Calculated properties

Q: What does r2SCAN+rVV10 give for NiAl2Se4 (R-3m)?
A: The electron mass (in the ab plane) is 1.4 m_e.

Q: What does r2SCAN give for CsScMo2O8 (P-3m1)?
A: The distance to the next valence band is 0.02 eV.

Q: What does r2SCAN give for CsIn(HPO4)2 (P-1)?
A: The formation energy is -2.1 eV per atom.

Q: What does r2SCAN give for Ti6Ge5 (Ibam)?
A: The states at the Fermi level per eV per atom of its element (Ti 3d) is 1.38, the states at the Fermi level per eV per atom of its element (Ge 4s) is 0.012 and the states at the Fermi level per eV per atom of its element (Ge 4p) is 0.11.